TiB₃ (space group C2/m) by HSE06 -> mean atomic volume 8.4 A^3/atom